Calculated properties

gas-phase silylation reaction WF$_{6}$ + Si$_{2}$H$_{6}$ → W(SiH$_{3}$)F$_{5}$ + SiH$_{3}$F
functional: ωB97X-D3(BJ)
activation entropy at 298 K and 1 bar relative to the separated reactants on the singlet surface: -163.8 J/(mol K)
ΔZPVE from the separated reactants to the singlet TS: 11.7 kJ/mol

gas-phase reaction Hf(N(CH3)2)3Cp + Si(OH)(NH2)3 → Hf(OSi(NH2)3)(N(CH3)2)3 + CpH, second reactant: a molecular model of a silanol on nitride; surface modeled: silicon nitride
functional: ωB97X-D3(BJ)
remark: another of the model's groups binds in the highest saddle, which may lie too low
activation entropy at 298 K and 1 bar relative to the separated reactants on the singlet surface: -221.6 J/(mol K)
ΔZPVE from the separated reactants to the singlet TS: -7.6 kJ/mol